Computed values

Task: estimate the r2SCAN with half a core hole result for an O atom (neighbours Ga at 1.79 Å (which has 4 O), Zn at 2.01 Å (5 O), In at 2.06 Å (6 O)) in a-InGaZnO4 cooled at a rate of 270 × 10¹² K/s (defect-free, quenched sample 8, 1 eV broadening, energy scale calibrated to ZnO's measured peak) (remark: such values missed their lab check; a learned potential made the glass).
Answer: onset energy of the oxygen K-edge NEXAFS spectrum at the 0.25 Mb level 531.68 eV, normalized first moment of the O K-edge XAS spectrum over 528–548 eV 538.92 eV, X-ray absorption peak energy Ep (O K edge, 1st of 4 peaks) 534.6 eV, absorption peak position E_peak at the O K edge (peak 2 of 4) 536.2 eV, hν at O K-edge XAS peak 3 of 4 539.3 eV and X-ray absorption peak energy Ep (O K edge, 4th of 4 peaks) 542.2 eV

Q: What does LAK with a full core hole on r2SCAN geometries give for an O atom (of a hydroxyl; neighbours Zn at 1.96 Å (which has 4 O), Zn at 2.02 Å (4 O), Zn at 2.27 Å (4 O); H at 0.990 Å; 0.99 Å from the defect) at interstitial H (charge +1; as a hydroxyl; nearest metals Zn at 2.3 Å, Zn at 2.5 Å, Ga at 2.6 Å, Zn at 2.8 Å and Ga at 2.9 Å) in a-Ga-Zn-O (cation ratio Ga:Zn = 1:2) (1 eV broadening, energy scale calibrated to ZnO's measured peak) (remark: such values missed their lab check; a learned potential made the glass; includes a lasting rearrangement of the glass)?
A: The onset energy of the oxygen K-edge NEXAFS spectrum at the 0.25 Mb level is 533.53 eV, the normalized first moment of the O K-edge XAS spectrum over 528–548 eV is 539.41 eV, the X-ray absorption peak energy Ep (O K edge, 1st of 2 peaks) is 536.4 eV and the absorption peak position E_peak at the O K edge (peak 2 of 2) is 539.3 eV.

Task: estimate the r2SCAN with a full core hole result for the mean spectrum of 8 random O atoms in amorphous In-Ga oxide (In:Ga = 2:1) (defect-free, quenched sample 2, 1 eV broadening, energy scale calibrated to ZnO's measured peak) (remark: such values missed their lab check; a learned potential made the glass).
Answer: onset energy of the oxygen K-edge NEXAFS spectrum at the 0.25 Mb level 531.95 eV, normalized first moment of the O K-edge XAS spectrum over 528–548 eV 538.49 eV, X-ray absorption peak energy Ep (O K edge, 1st of 2 peaks) 534.5 eV and absorption peak position E_peak at the O K edge (peak 2 of 2) 538.4 eV

Q: What does LAK with a full core hole on r2SCAN geometries give for an O atom (neighbours Zn at 1.82 Å (which has 3 O), Zn at 1.98 Å (4 O), Zn at 2.03 Å (4 O), Zn at 2.03 Å (4 O); 3.03 Å from the defect) at an O vacancy (charge +2; the missing O was bonded to 5 Zn; nearest metals Zn at 2.3 Å, Zn at 2.3 Å, Zn at 2.4 Å, Zn at 2.6 Å and Zn at 2.7 Å) in a-Ga-Zn-O (cation ratio Ga:Zn = 1:5) (1 eV broadening, energy scale calibrated to ZnO's measured peak) (remark: such values missed their lab check; a learned potential made the glass; includes a lasting rearrangement of the glass)?
A: The onset energy of the oxygen K-edge NEXAFS spectrum at the 0.25 Mb level is 532.00 eV, the normalized first moment of the O K-edge XAS spectrum over 528–548 eV is 538.80 eV, the X-ray absorption peak energy Ep (O K edge, 1st of 4 peaks) is 533.3 eV, the absorption peak position E_peak at the O K edge (peak 2 of 4) is 537.2 eV, the hν at O K-edge XAS peak 3 of 4 is 540.1 eV and the X-ray absorption peak energy Ep (O K edge, 4th of 4 peaks) is 543.9 eV.